| Compound | Case | Theory | Remark | Result |
|---|---|---|---|---|
| the aqueous equilibrium [Fe(H2O)6]³⁺ + NO3⁻ ⇌ [Fe(NO3)(H2O)5]²⁺ + H2O | ligand, in any protonation state: nitrate | r2SCAN-D4/SMD//B3LYP-D4 with 12 explicit outer waters | the same calculation in ωB97M-V/SMD missed its lab check; the method's mean absolute error on like measurements is 1.9 log units | log10 of the association constant at 25 °C 1.2 |
| β-silicon nitride | pair made of a titanium atom occupying a silicon lattice site and a nitrogen vacancy defect, charge 0, spin 1/2, on the N site with 3 Si at a mean 1.73 Å, about Cs symmetry, nucleus: Ti with 4 N at 1.91 to 2.75 Å, part of the defect and with the most spin | PBEsol on HSE06 geometries | transition-metal guests' couplings missed their lab check; much of the isotropic part may be the PAW potential's error; the orbital term is left out, and may be large | isotropic HFCC of titanium-47 14.0 MHz |
| wurtzite AlN with C and O substituting for 4.17% and 4.17% of the anions, respectively | unstrained Al48C2N44O2 supercell | r2SCAN+rVV10 | - | mean Born effective charge of carbon at right angles to the c axis -2.54 e; mean transverse (Born) effective charge Z*T of C for displacement and polarization along c -2.72 e |
| N_O at the 180° (11-20) DW in R3c-LiNbO3 | Y wall, defect charge -1, fractional position (0.25, 0.625, 0.875) in the non-polar parent's rhombohedral cell, areal density one defect per 82 Å² | r2SCAN+rVV10 | not checked against measurements; uncorrected for its images' field, which can attract the wall | energy barrier for the domain wall to step through the defect in the easier direction 0.099 eV; harder-direction activation barrier for a domain-wall step across the defect 0.221 eV; maximum cumulative energy rise as the domain wall passes the defect, easier direction 0.399 eV; overall energy barrier for the domain wall to pass the defect, harder direction 0.431 eV |
| an isolated pair of neutral Ca and W atoms | lowest electronic state found, the interaction energy over the bare nuclei's repulsion | scalar-relativistic r2SCAN | not checked against measurements; lacks spin-orbit coupling, which matters here | interatomic screening function at 1.6 Å separation 0.000682; interatomic screening function at 1.8 Å separation 0.000296; interatomic screening function at 2 Å separation 0.000128; interatomic screening function at 2.2 Å separation 2.81e-05; interatomic screening function at 2.4 Å separation -3.32e-05; interatomic screening function at 2.6 Å separation -0.000105 |
| gaseous zirconium tetrabromide (ZrBr4) | Br atom (bonded to Zr; one of 4 alike), free molecule | r2SCAN+rVV10 | - | d(Br–Zr) 2.47 Å |
| AlH(N(CH3)2) adsorbed on Al-terminated θ-CuAl2(001) | - | r2SCAN+rVV10//rev-vdW-DF2 | the same calculation in rev-vdW-DF2 missed its lab check | formation energy (reference phases: Al(s), CH4(g), NH3(g), H2(g)) 0.62 eV |
| bare alpha-Al2O3 (0001) | Si atom (in C3H9OSi; bonded to O and 2 C, and to O of the surface) of reacted SiMe3(OMe) (split into C3H9OSi (on Al and O) and CH3 (on Al)), surface coverage 0.73 nm⁻² | HSE06 ΔSCF on r2SCAN+rVV10 geometries | its lab check passed, but had no case like this; other products may be lower | Si 2p3/2 binding energy (referenced to the vacuum level of the adsorbate-free surface, calibrated to one measured line) 107.27 eV |
| carbon-doped oxide (SiCOH) with one CH3 for every three Si (amorphous Si30C10O55H30 model) | one HF molecule | transition-state theory on rev-vdW-DF2 on r2SCAN+rVV10 geometries | not checked against measurements; the glass is a bond-switching model; uncertain by an order of magnitude or more; a real film may be far more permeable; in some cells a lower path may be missing, or the gas only turns or shifts at the saddle | log₁₀[P/(mol m⁻¹ s⁻¹ Pa⁻¹)] for the dilute gas at 200 °C, 5-cell median -12.9; log₁₀[P/(mol m⁻¹ s⁻¹ Pa⁻¹)] for the dilute gas at 400 °C, 5-cell median -13.0 |
| free pair of neutral barium and thallium atoms | lowest-energy electronic solution found, vs. two non-interacting atoms | scalar-relativistic CCSD(T) | not checked against measurements | E_int at R = 0.45 Å 6632.7 eV; E_int at R = 0.5 Å 4825.5 eV; E_int at R = 0.6 Å 2692.4 eV; E_int at R = 0.7 Å 1568.4 eV; E_int at R = 0.8 Å 962.0 eV; E_int at R = 0.9 Å 605.0 eV |
| bare C54-TiSi2(001) slab | reaction [C4H10O3P]H* + Hf(NMe2)4 → [C4H10O3P]Hf(NMe2)3* + HNMe2 (Hf(NMe2)4 = tetrakis(dimethylamido)hafnium) at a full inhibitor layer of butylphosphonic acid (bound by BuPO3H2 → PC4H10O3* + H*; 3.8 per nm²), 1.57 nm² supercell | rev-vdW-DF2//r2SCAN+rVV10 | not checked against measurements; other bonds change too; the slab has a lower form; the top may be a constrained point on the way into the layer | apparent activation energy relative to the separated reactants -0.34 eV |
| reaction Ti(HN(CH3)2)(N(CH3)2)(NH2)* → Ti(N(CH3)2)(NH2)* + HN(CH3)2* on N/Ti-terminated TiN(100) | - | RPBE//rev-vdW-DF2 | this method puts whole depositions too far uphill | reaction energy at infinite separation of the adsorbed species 0.06 eV |